Simulation summary

Task: estimate the PBEsol result for Y2TaBiO8 [I-4m2].
Answer: formation energy per atom -2.57 eV/atom

Task: estimate the TM result for La2GaAl2Ge [P-6m2] (remark: doubtful: it includes the strain energy of another functional's geometry).
Answer: formation energy per atom -0.70 eV/atom

Task: estimate the HSE06+D3(BJ) result for Ti₂PS₂ [R3̄m] (remark: doubtful: it includes the strain energy of another functional's geometry).
Answer: formation energy per atom -1.44 eV/atom

Task: estimate the BLYP result for NiCo₄RuFe₄ [Pm] (remark: doubtful: it includes the strain energy of another functional's geometry).
Answer: formation energy per atom 0.07 eV/atom

Task: estimate the SevenNet-l3i5+D3(BJ) (machine-learned potential) result for an atomically thin sheet of IrSF [P3m1] (1-layer).
Answer: formation energy per atom -0.55 eV/atom

Task: estimate the PET-OMAD-S (machine-learned potential) result for Ga₂Rh₂Y [P4/nmm].
Answer: formation energy per atom -0.81 eV/atom

Task: estimate the optPBE-vdW result for Hf2B3 [Cmcm] (remark: doubtful: it includes the strain energy of another functional's geometry).
Answer: formation energy per atom -0.88 eV/atom

Task: estimate the r2SCAN result for Ca₅SrS₆ [C2/m].
Answer: formation energy per atom -2.47 eV/atom